Simulation summary

| formula | case | theory | remark | Zn 2p3/2 BE (vs. E_vac of the adsorbate-free surface, one-point calibration to experiment) [eV] |
|---|---|---|---|---|
| a-InGaZnO4 with OH coverage of 6.9 nm⁻² | surface Zn atom (bonded to 3 O, and to Cl of the adsorbate; 3.4 Å below the adsorbate-free surface's top heavy atom) beside intact adsorbed BCl3, coverage 0.86 per nm² | r²SCAN ΔSCF on r²SCAN+rVV10 geometries | its lab check passed, but had no case like this; one small patch, and a learned potential made the glass; the surface is metastable, as it has a lower form; its calibration, in a metal, may not carry over; a bond of the surface opens | 1026.34 |
| hydroxylated wurtzite ZnO(0001) (5.6 bridging OH/nm²) | surface Zn atom (bonded to 3 O, and to N of the adsorbate; 1.2 Å below the adsorbate-free surface's top heavy atom) beside the adsorbed product of the step O-H* + Sn(NMe2)4 → O-Sn(NMe2)3* + HNMe2, coverage 0.92 per nm² | r²SCAN ΔSCF on r²SCAN+rVV10 geometries | its lab check passed, but had no case like this; the slab has an unscreened polarization field; the slab's own field lowers the top's lines by roughly 0.2 eV against the substrate's; its calibration, in a metal, may not carry over; the product may have lower forms | 1024.25 |